Calculations on gaseous Y(tBu)Cl2⁻ (doublet, anion of: (tert-butyl)dichloroyttrium) with ωB97X-D3(BJ) yield a Hirshfeld charge on the Y atom of 0.17 e, a Hirshfeld charge on the tert-butyl ligand of -0.39 e, a Hirshfeld charge on each Cl atom of -0.39 e, a Hirshfeld spin population on the Y atom of 0.85, a Hirshfeld spin population on the tert-butyl ligand of 0.12 and a Hirshfeld spin population on each Cl atom of 0.02.